Simulation summary

r²SCAN gives PbHf10Si (C2/m, monoclinic) a ⟨d⟩ from the Hf site to its 12 NNs of 3.122 Å.